First-principles data

| Formula | Space group | Case | Functional | Remark | Result |
|---|---|---|---|---|---|
| the reaction Ti(CH3CH(CH3)O)3(NH)* → Ti(CH3CH(CH3)O)3N* + H* on N/Ti-terminated TiN(100) | - | - | rev-vdW-DF2 | - | nitrogen-hydrogen distance in the activated complex (bond being broken) 1.42 angstrom; magnitude of the imaginary frequency at the transition state in the rigid-slab approximation 1451 cm^-1; Q_ads^TS (Bader, net) -1.00 e; zero-point energy correction to the forward activation energy -0.10 eV |
| bare Cu(111) | - | (cyclopentadienyl)tris(dimethylamido)hafnium adsorbed on a full inhibitor layer of pyrrole (bound by pyrrole → C4H4N* + ½ H2; 4.0 per nm²), 1.48 nm² cell | transition-state theory on optB88-vdW//r2SCAN+rVV10 | not checked against measurements; with estimated vibrations | activation energy of non-dissociative desorption at 250 °C (Arrhenius) 1.02 eV; log10 of the rate coefficient for molecular desorption in s⁻¹ at 150 °C 6.9; log10 of the rate coefficient for molecular desorption in s⁻¹ at 250 °C 9.3; log10 of the rate coefficient for molecular desorption in s⁻¹ at 350 °C 10.9 |
| beta-silicon carbide | - | Ca_{Si} defect, 1 × 10^20 defects per cm^3, each with charge +1 and 3 unpaired electrons, no phonon scattering by free carriers | r2SCAN + T-matrix and Boltzmann transport | this method missed its lab check on dopants that give free carriers; the defect's scattering is probably a little low; leaves out scattering by the defect's spin or reorientation | defect contribution to the mean phonon scattering rate at 2 THz 41 ns⁻¹; defect contribution to the mean phonon scattering rate at 3 THz 32 ns⁻¹; defect contribution to the mean phonon scattering rate at 4 THz 110 ns⁻¹; defect contribution to the mean phonon scattering rate at 6 THz 55 ns⁻¹; defect contribution to the mean phonon scattering rate at 8 THz 89 ns⁻¹; defect contribution to the mean phonon scattering rate at 12 THz 140 ns⁻¹ |
| reaction SiHN(C(CH3)(NCH3))(CH3)* → Me-amd* + SiH* on Sc/Si-terminated ScSi(010) (axes c < a < b) | - | Me-amd: N,N'-dimethylacetamidinate | r2SCAN+rVV10//rev-vdW-DF2 | not checked against measurements; the program warned about an electronic state | ΔE of reaction with adsorbates at infinite separation -1.23 eV |
| Ge(100)-(2×1):H with one H per dimer atom | - | reaction Ge-H* + SiH3Cl → Ge-Cl* + SiH4, surface cell area 1.28 nm² | r2SCAN+rVV10 | - | Ge–Cl bond length of the newly formed bond in the product 2.19 angstrom |
| reaction AlH3Cl* + TaCl4* → TaHCl4* + AlH2Cl* on the Al-terminated Al3Ta(110) surface | - | - | harmonic transition-state theory on r2SCAN+rVV10//rev-vdW-DF2 | the same calculation in rev-vdW-DF2 missed its lab check on barriers; the program warned about an electronic state; a lower path, on which other bonds change too, may exist | log10 of the site-normalized forward rate constant in s⁻¹ at unit coverages, 200 °C 2.2; log10 of the site-normalized forward rate constant in s⁻¹ at unit coverages, 300 °C 4.1; log10 of the site-normalized forward rate constant in s⁻¹ at unit coverages, 400 °C 5.5 |
| a-In–Ga–Zn–O with cation ratio In:Ga:Zn = 2:1:1 | - | O atom (neighbours Zn at 1.90 Å (which has 4 O), Zn at 1.96 Å (4 O), Zn at 1.97 Å (3 O), In at 2.19 Å (6 O); H at 2.14 Å; 2.02 Å from the defect) at an O vacancy holding one H (charge -1; as H on metal; the missing O was bonded to 1 Ga and 2 Zn; nearest metals Zn at 1.6 Å, Ga at 1.6 Å, Zn at 2.2 Å, Zn at 2.6 Å and In at 3.3 Å) | LAK on r2SCAN geometries | such values missed their lab check; a learned potential made the glass; the structure isn't a minimum in HSE06; it may ionize in a larger cell; metals trap two of the electrons, and in HSE06 such forms are almost never as stable as charge +1 | ¹⁷O quadrupolar coupling constant C_Q 2.64 MHz; quadrupole asymmetry parameter η 0.69 |
| hydrogenated amorphous silicon carbon nitride (SiCN:H) with 39 at.% H (model composition Si36N22C28H54) | - | reaction Si-N + HCl → Si-Cl + H-N of one molecule with one Si-N bond, at one 1.79 Å bond picked for a low product and as typical, with the attacked Si bonded to 4 N, and the leaving N to 3 Si at angles of 112° and 127° to the bond | r2SCAN+rVV10 | barely checked against measurements; the glass is a bond-switching model; probably about 0.2 eV too low, to judge by coupled cluster on molecules; the highest of 3 saddles; a higher saddle may lie on the way | transition-state energy relative to the gas-phase molecule and pristine glass 0.44 eV; activation barrier ΔE‡ referenced to the molecule's most stable precursor state at the bond 0.80 eV |
| beta-silicon nitride | - | (O_{N}–v_{N}) defect complex, lowest-energy configuration for each charge state | HSE06 | not checked against measurements | defect relaxation volume in charge state -1 at E_F = E_VBM 0.3 Å^3; charge-state -1 relaxation volume, Fermi level pinned to the conduction band edge -2.0 Å^3 |
| N at the Rh(111)/α-quartz SiO2(0001) coincidence interface with O-terminated SiO2 | - | solute coverage 1 atom per 0.81 nm², 13:4 coincidence cell, 13.9° rotation, SiO2 strained -1.5% and -1.5% | r²SCAN | not checked against measurements; an idealized interface, with no sites tried inside the SiO2; the host has moments that may be an artifact; the fracture surfaces are metastable; the bare oxygen-rich face may have a lower form | free-surface segregation energy from an interstitial site in bulk Rh (negative if bound), solute on the Rh fracture surface -2.21 eV |
| tetragonal zirconium silicon telluride (ZrSiTe) | P4/nmm | geometry optimized at the r²SCAN level | HSE06 | without dispersion, so weakly bound layers or chains may lie too far apart | v_F (Fermi-surface average) 8.17 ×10⁵ m/s |
| methylated amorphous SiO2 (a model of SiOCH), with 2.8 Si-CH3 and 1.4 OH per nm² | - | reaction O-H* + BuCN → O-(BuCN·H)* (BuCN = pentanenitrile), 1.45 nm² cell | rev-vdW-DF2//r2SCAN+rVV10 | not checked against measurements; one patch of a glass that a learned potential made; the slab may have a lower form | reaction energy to the adsorbed products relative to the separated reactants (annealed surface) -0.66 eV |